Calculated properties

* AgCuSnTe₃ (space group P2₁/m): r2SCAN distance from tin to the closest atom in its first coordination shell 2.994 Å, maximum distance from Sn to its first-shell neighbors 3.091 Å
* Pd2Ni2SnGe (space group C2/m): PBEsol distance from tin to the closest atom in its first coordination shell 2.493 Å, maximum distance from Sn to its first-shell neighbors 2.699 Å
* Pb₄SnSe₃Te₂ (space group R3m), +1.5% biaxial strain in the (11-20) plane: r2SCAN (remark: doubtful: the cells may differ in a second way, such as a distortion that only some of them made, so their differences needn't come from the stated change) distance from tin to the closest atom in its first coordination shell 2.823 Å, maximum distance from Sn to its first-shell neighbors 3.425 Å, strain component in the direction normal to (112̄0) -0.756 %
* HfSn2S2Se4 (space group Cm): HSE06+D3 distance from tin to the closest atom in its first coordination shell 2.575 Å, maximum distance from Sn to its first-shell neighbors 2.737 Å